DFT results

Formula, Space group, Theory, Remark, Result
La3Rh4As4, Immm, DFT (r2SCAN), -, ε2^inter(0.5 eV) 34; ε2^inter(0.75 eV) 24; ε2^inter(1 eV) 22; ε2^inter(1.25 eV) 18; ε2^inter(1.5 eV) 17; ε2^inter(2 eV) 18
Y10RuAg3, P63/mmc, DFT (r2SCAN), -, magnetic moment 0.0 Bohr magnetons per atom
TiU3Ge5, P63/mcm, DFT (r2SCAN), -, magnetic polarization J 0.14 T; spin polarisation P(EF) 30 %
Ti2CaO5, Cmcm, DFT (r2SCAN), -, effective mass of electrons along the crystallographic a axis 1.4 m_0; me* along c 2.5 m_0; electron effective mass along b 28 m_0
Ta3AlN4, Pm-3m, DFT (r2SCAN), elastically unstable, elastic stiffness constant C11 606 GPa; elastic stiffness constant C12 167 GPa; elastic stiffness constant C44 -6.0 GPa
Al6Ag12Mg, R-3, DFT (r2SCAN), -, elastic stiffness constant C11 160 GPa; elastic stiffness constant C12 83.3 GPa; elastic stiffness constant C13 69.9 GPa; elastic stiffness constant C33 172 GPa; elastic stiffness constant C44 28.5 GPa; elastic stiffness constant C14 2.8 GPa
Zn2CuPtBa4, P-6m2, r2SCAN+rVV10, -, modulus of rigidity (G) 4.7 GPa; Young's modulus 12.8 GPa; ν 0.35; crystallographic density Dx 5.33 g/cm^3; bulk modulus under hydrostatic loading 12.3 GPa; elastic anisotropy index Aᵁ 1.7
MnMoAs2, Pmn21, DFT (r2SCAN), -, magnetic moment 0.8 Bohr magnetons per atom
double perovskite ReBa2NaO6, -, DFT (r2SCAN), -, electric field gradient (EFG) Vzz at sodium nuclei 0.00 ×10²¹ V/m²; electric field gradient (EFG) Vzz at barium nuclei 0.00 ×10²¹ V/m²; electric field gradient (EFG) Vzz at rhenium nuclei 0.00 ×10²¹ V/m²; electric field gradient (EFG) Vzz at oxygen nuclei 0.23 ×10²¹ V/m²; asymmetry parameter of the electric field gradient at O 0.00; O quadrupolar coupling magnitude 0.143 MHz
C15 Co2Ti, -, DFT (r2SCAN), -, logarithmic volume derivative of the magnetic moment 1.70; bulk modulus under hydrostatic loading 180 GPa
Li2RuH6, Immm, DFT (r2SCAN), -, effective mass of electrons along the crystallographic a axis 0.16 m_0; me* along c 0.65 m_0; electron effective mass along b 1.1 m_0
Rh5Mg2B3, P4/mbm, DFT (r2SCAN), -, average Bader charge of Mg 1.63 e; average Bader charge of Rh -0.60 e; average Bader charge of B -0.09 e
W2Cr3Mn3O16, P1, r2SCAN+U, -, elastic stiffness constant C11 241 GPa; elastic stiffness constant C12 71.9 GPa; elastic stiffness constant C13 75.1 GPa; elastic stiffness constant C22 239 GPa; elastic stiffness constant C23 77.9 GPa; elastic stiffness constant C33 211 GPa
V2CrTe4, Cm, DFT (r2SCAN), -, modulus of rigidity (G) 34.6 GPa; Young's modulus 86.1 GPa; ν 0.25; crystallographic density Dx 6.35 g/cm^3; bulk modulus under hydrostatic loading 55.8 GPa; elastic anisotropy index Aᵁ 0.32
Na3Cu2O4, P21/c, DFT (r2SCAN), -, energy above the ground-state hull 0.0 meV per atom; energy of cohesion 3.71 eV per atom; crystallographic density Dx 3.66 g/cm^3
SnMnMgF6, P312, hybrid DFT (HSE06), -, largest sphere-integrated Mn moment magnitude 4.27 μB